DFT results

| Formula | Symmetry | Case | Method | Largest spin moment on one atom [μB] |
|---|---|---|---|---|
| monoclinic MgVF6 | C2/m | biaxially strained by +1% in the (100) plane | HISS | 0.833 |